lutetium calcium oxyborate (Ca4LuO(BO3)3) (space group Cm, #8) by r2SCAN, at 300 K with vibrations -> volume at 300 K with vibrations by r2SCAN 12.34 Å³ per atom